| Crystal | System | Functional | Remark | Result |
|---|---|---|---|---|
| hfac* + O* → CF$_{3}$C(O)CC(CF$_{3}$)O* + OH* on Rh(100) | hfac: hexafluoroacetylacetonate | harmonic transition-state theory on optB88-vdW//rev-vdW-DF2 | the same calculation in rev-vdW-DF2 missed its lab check on barriers; the barrier may be too low, as DFT didn't follow the whole path | log10 of the site-normalized forward rate constant in s⁻¹ at unit coverages, 200 °C 0.8; log10 of the site-normalized forward rate constant in s⁻¹ at unit coverages, 300 °C 2.9; log10 of the site-normalized forward rate constant in s⁻¹ at unit coverages, 400 °C 4.3; log10 of the reverse rate coefficient in s⁻¹ per surface site at 300 °C, for unit coverages of the reacting species 0.7 |
| CF$_{3}$C(O)O(a) → CF$_{2}$C(O)O(a) + F(a) on the Ir(111) surface with a preadsorbed oxygen density of 5.8 atoms/nm² | surface cell area 1.03 nm² | harmonic transition-state theory on r²SCAN+rVV10//rev-vdW-DF2 | the same calculation in rev-vdW-DF2 missed its lab check on clean surfaces' barriers | log10 of the forward rate coefficient in s⁻¹ at 200 °C -10.0; log10 of the forward rate coefficient in s⁻¹ at 300 °C -6.0; log10 of the forward rate coefficient in s⁻¹ at 400 °C -3.1; log10 of the reverse rate coefficient in s⁻¹ per surface site at 300 °C, for unit coverages of the reacting species -1.9 |
| the reaction Ru(CH2CHCHCH2)(PhEt)* → Ru(CH2CHCHCH2)* + PhEt* on Ru(10-15) precovered with 11.8 H per nm² | 1.69 nm² cell, PhEt: ethylbenzene | harmonic transition-state theory on optB88-vdW//rev-vdW-DF2 | the same calculation in rev-vdW-DF2 missed its lab check on clean surfaces' barriers; an adsorbate's ring lies on the surface, and has nearly left its metal; may be too fast, as any rise to the separated fragments isn't counted | log10 of the forward rate coefficient in s⁻¹ at 200 °C 11.6; log10 of the forward rate coefficient in s⁻¹ at 300 °C 11.9; log10 of the forward rate coefficient in s⁻¹ at 400 °C 12.1 |
| bond-breaking step CH$_{3}$OH* → CH$_{3}$* + OH* on Mo(110) with a pre-adsorbed (Cp) layer of 2.3 nm⁻² | surface cell area 1.75 nm² | harmonic transition-state theory on rev-vdW-DF2 | this method missed its lab check on clean surfaces' barriers | log10 of the forward rate coefficient in s⁻¹ at 200 °C 4.6; log10 of the forward rate coefficient in s⁻¹ at 300 °C 6.3; log10 of the forward rate coefficient in s⁻¹ at 400 °C 7.5; log10 of the reverse rate coefficient in s⁻¹ per surface site at 300 °C, for unit coverages of the reacting species -11.1 |